Within PET-OMAD-S (machine-learned potential), CsNaS (space group P-6m2) is found to have an E_f of -1.03 eV per atom.
Within r2SCAN, Zr2AuAg (space group P4/mmm) is found to have an E_f of -0.26 eV per atom.